Simulation summary

Within DFT (r2SCAN), LaNiRhGaSb (No. 129) is found to have a Drude plasma frequency of 3.23 eV, a vF,rms of 3.89 ×10⁵ m/s, a figure of merit ρ0λ of 20.2 ×10⁻¹⁶ Ω m², a minimum unscreened plasma frequency of 2.57 eV, a maximum plasma frequency of 3.52 eV and a resistivity–mean free path product along the best axis of 18.1 ×10⁻¹⁶ Ω m².
Within DFT (r2SCAN), Fe2Co (No. 164) is found to have a V/N of 11.5 Å³ per atom.
Y5Mg4Al (No. 123) was studied in DFT (r2SCAN), where its ε2^inter(3 eV) equals 11 and its ε2^inter(5 eV) equals 5.5.
Within r²SCAN+rVV10 shifted to the HSE06 gap, Cs2Zn(CO3)2 (No. 166) is found to have a real part of the refractive index at 589 nm with the electric field perpendicular to c of 1.76 and an index of refraction for c-polarized light (589 nm) of 1.60.
Mg4Rh3Zn (No. 139) was studied in DFT (r2SCAN), where its avg. Bader vol. (Mg) equals 5.3 Å3, its avg. Bader vol. (Rh) equals 26.3 Å3 and its avg. Bader vol. (Zn) equals 20.8 Å3.
Within hybrid DFT (HSE06), Ba3Mo2O8 (No. 5) is found to have a computed bandgap of 2.05 eV.
BaLu2F8 (C2/m) was studied in DFT (r2SCAN), where its formation energy equals -4.38 eV per atom.
Within DFT (r2SCAN), Ca2Ni2Si (No. 71) is found to have a V/N of 18.6 Å³ per atom.